At the r²SCAN level, tetragonal (P42/nmc) HfO2 (clamped to the polar phase's (101) plane at -2% biaxial strain, in its own lowest orientation) (remark: not checked against measurements) shows a shortest edge length of the pseudo-cubic unit cell of 4.929 Å, a bpc (apc ≤ bpc ≤ cpc) of 5.089 Å and a length of the longest pseudocubic cell edge of 5.227 Å.
According to PBE0-D3(BJ), gaseous SiMe3(CF3) has a μ of 3.09 D, an orbital energy of the HOMO of -8.81 eV, a theoretical frontier orbital energy gap of 8.47 eV, a zero-point vibrational energy (ZPVE) of 328.3 kJ/mol, a standard molar entropy at 298 K of 418 J/(mol K) and a harmonic frequency of the mode with the highest IR intensity of 1104 1/cm.
At the ωB97M-V//ωB97X-D3(BJ) level, the gas-phase abstraction WH2Cp2 + Cl → WHCp2 + HCl (remark: this method missed its lab check on transition metals' reaction enthalpies; strong spin-orbit coupling is left out) shows an enthalpy change of the reaction at 298 K of -128.4 kJ/mol, a Gibbs free energy change for the reaction at 100 °C and 1 bar of -140.2 kJ/mol, a Gibbs free energy change for the reaction at 200 °C and 1 bar of -143.1 kJ/mol, a Gibbs free energy change for the reaction at 300 °C and 1 bar of -146.0 kJ/mol and a Gibbs free energy change for the reaction at 400 °C and 1 bar of -148.7 kJ/mol.
According to r2SCAN+rVV10, the reaction BH3(g) → BH2* + H* (dissociative adsorption) at the two atoms of one dimer (bare Si and bare Si) on clean Si(001)-2×1 with a single P atom immediately beneath the site (surface cell area 2.36 nm²) (remark: not checked against measurements) has a reaction energy relative to the separated reactants of -2.19 eV.
According to DD-r2SCAN, Mg on Si's site next to interstitial H in alpha-quartz SiO2 [P3221] (net spin 1 μB at charge -2 and 0 μB at charge -3) (remark: one charge is never the lowest (negative U); the pair isn't bound at some charges; an unsure charge correction) has an E(2−/3−) - E_VBM of 8.19 eV and an E_CBM - E(2−/3−) of 2.39 eV.
According to rev-vdW-DF2 on r2SCAN+rVV10 geometries, single Fe atom on free-standing ML h-BN with an N-rich 5-7 tilt grain boundary (N-N bonds, misorientation 21.8°) (remark: not checked against measurements) has a penetration barrier through the sheet from the most stable site of 2.27 eV.
At the binary-encounter-Bethe (BEB) theory on Hartree-Fock orbitals with an ωB97M-V threshold level, gaseous Zr(OEt)2 (name: diethoxozirconium) (remark: not checked against measurements; Hartree-Fock's electronic state may differ from DFT's; a ground state's spin is unsure; spin-contaminated) shows a peak electron-impact TICS of 19.1 Å² and an electron energy at the ionization cross section maximum of 74 eV.
According to r2SCAN+rVV10, the reaction HfCp(NMe2)3 → C11H22HfN3* + H* (by C-H scission; HfCp(NMe2)3 = (cyclopentadienyl)tris(dimethylamido)hafnium) at a full inhibitor layer of bis(dimethylamino)dimethylsilane (bound by SiMe2(NMe2)2 → SiC6H17N2* + ½ H2; 1.9 per nm²) on bare (0001) face of ruthenium (1.57 nm² surface unit cell) (remark: not checked against measurements; the inhibitors move aside, over an unknown barrier) has an energy of the adsorbed products relative to the separated reactants of -0.45 eV.
According to LAK on r2SCAN geometries, a Zn atom (bonded to 4 O; 3.95 Å from the defect) at an O vacancy (charge 0; the missing O was bonded to 2 In and 1 Ga; nearest metals Ga at 1.5 Å, In at 1.8 Å, In at 2.4 Å, Zn at 3.2 Å and Zn at 3.2 Å) in a-InGaZnO₄ (cooling rate 3 K/ps) (remark: such values missed their lab check; a learned potential made the glass) has a ⁶⁷Zn C_Q of 10.8 MHz.
At the PBE0-D3(BJ)//ωB97X-D3(BJ) level, the gas-phase dissociation CrO2H(OiPr) → CrO2H + OiPr (remark: not checked against measurements; the double hybrid and the other functionals disagree) shows a BDE at 0 K of 3.53 eV.
At the RPBE//rev-vdW-DF2 level, the reaction of adsorbed NH₃ with adsorbed Br to form adsorbed NH₂ and adsorbed HBr on the Si-terminated (112) surface of MoSi₂ in the tetragonal structure (remark: a lower minimum lies just before the saddle) shows a barrier height from the separately adsorbed reactants of 1.24 eV.
At the r²SCAN level, Cu self-diffusion along the Σ11 (332)[1-10] symmetric tilt grain boundary in fcc Cu (remark: this method missed its lab check) shows a Q ∥ [11̄0] (incl. any defect formation) of 1.15 eV, a Q ∥ [113̄] (incl. any defect formation) of 1.45 eV and an activation energy difference relative to bulk diffusion, along the easiest direction of -0.81 eV.
According to rev-vdW-DF2//r2SCAN+rVV10, adsorption system of GaF₃ on hydroxylated Al₂O₃(0001) (α phase), 15.3 bridging OH nm^-2 (0.73 intact molecules per nm²) (remark: not checked against measurements) has an E_ads (negative for stable adsorption) of -2.34 eV.
At the optB88-vdW//rev-vdW-DF2 level, splitting of chemisorbed N(CH₃)₂ into adsorbed CH₃NCH₂ and a hydrogen adatom on Al-terminated RuAl(100) (remark: not checked against measurements) shows a reaction energy for separately adsorbed reactants and products of 0.35 eV.
According to CCSD(T)//ωB97X-D3(BJ), the reaction CrO₂Cl₂(g) + e⁻ → CrOCl₂⁺(g) + O⁻(g) + e⁻ (remark: not checked against measurements; some of this molecule's thresholds have a large triples correction; spin-contaminated) has a thermochemical threshold Eth(0 K) of 13.46 eV.
According to rev-vdW-DF2, atomic C adsorbed on Rh(111) precovered with 6.0 I per nm² (1.01 nm² cell) has a shortest C–Rh bond length between adsorbate and surface of 1.84 Å.
At the r2SCAN+rVV10 level, charge-compensated Ba-doped tetragonal HfO₂ (P42/nmc) with Ba on 3.12% of cation sites and vacancies on 1.56% of O sites (polar-phase (111) in-plane lattice, ε∥ = +2%, this phase in its lowest-energy epitaxial orientation, single quasirandom Hf₃₁BaO₆₃ supercell) (remark: the tetragonal cell is distorted, and is tetragonal only on average) shows a ρ of 10.254 g/cc and an effective frequency of the polar lattice vibrations of 217 1/cm.
At the ωB97M-V without VV10//ωB97X-D3(BJ) level, gaseous RuBr(CO)4 (name: bromotetracarbonylruthenium) (remark: not checked against measurements) shows an isotropic static electronic polarizability of 17.8 Å3.
According to ωB97M(2)//ωB97M-V, the gas-phase reaction Pb(OiPr)4 → Pb(OH)(OiPr)3 + propene (remark: not checked against measurements) has a single-step barrier height in enthalpy at 298 K of 242.0 kJ/mol.
According to LAK, orthorhombic Sc₃Cu₄Ge₄ [Immm] (relaxed using the r2SCAN functional, a the shortest axis and c the longest) has a ρλ along the a axis at constant λ of 23.1 ×10⁻¹⁶ Ω m², a (ρ₀λ)_b, constant mean free path of 26.8 ×10⁻¹⁶ Ω m², a ρ₀λ product along c (constant mean free path approximation) of 47.8 ×10⁻¹⁶ Ω m² and a product of bulk resistivity and electron mean free path ρ0λ (constant λ, conductivity averaged over directions) of 29.6 ×10⁻¹⁶ Ω m².
At the PBE0-D3(BJ)//ωB97X-D3(BJ) level, ZnCl₂(CO) → ZnCl₂ + CO (gas phase) (remark: not checked against measurements) shows a BDE at 0 K of 0.18 eV.
At the HSE06-D3(BJ)//r2SCAN+rVV10 level, the reaction O-H* + MoOCl4 → O-MoOCl3* + HCl on OH-terminated 4H-SiC(0001) (one OH per surface Si atom) (0.98 nm² surface unit cell) (remark: r2SCAN+rVV10 missed its lab check on barriers; a higher saddle may lie on the way; on the hexagonally stacked one of this polytype's two terraces) shows a transition-state energy relative to the separated reactants of 0.54 eV.
According to scalar-relativistic ωB97M-V, the Si–Zr pair (neutral atoms, isolated) (lowest-lying state found, measured from the free-atom dissociation limit) (remark: not checked against measurements) has an interaction energy at a separation of 0.2 Å of 10369.0 eV, an interaction energy at a separation of 0.25 Å of 6366.9 eV, an interaction energy at a separation of 0.3 Å of 4148.4 eV, an interaction energy at a separation of 0.35 Å of 2856.4 eV, an interaction energy at a separation of 0.4 Å of 2058.1 eV and an interaction energy at a separation of 0.45 Å of 1514.9 eV.
According to RPBE on rescaled rev-vdW-DF2 geometries, F in place of one Si atom in the top plane of the Si-terminated C49-TiSi2(021) surface (axes a < c < b, F relaxes off the site) (remark: the same calculation in rev-vdW-DF2 missed its lab check on pure metals; the real surface would probably be partly covered by its own adatoms) has a F-for-Si substitutional energy with μ(F) = E(HF, gas) − ½E(H₂, gas) and μ(Si) = E(solid Si) per atom of -1.05 eV and an energy of segregation from the corresponding site 5.4 Å deep to this site (negative if favorable) of -3.02 eV.